When Ge incorporated on the Si sublattice in A15 W<sub>3</sub>Si (Ge doping level: 12.5%) is calculated with DFT-r2SCAN, the lattice constant a is 4.920 Å, the mean dopant-site bond length (CN = 12) is 2.769 Å and the relative change in mean atomic volume is 0.411 %.